DFT results

* tetragonal ordered In$_{0.5}$Al$_{0.5}$P in I-42d: HISS+SOC theoretical direct band gap 2.588 eV; vs measured: In0.5Al0.5P (alloy, F-43m): smallest direct gap = 2.61 eV (film, 6e+17 carriers per cm³, p-type cladding layer in laser structure, photoreflectance)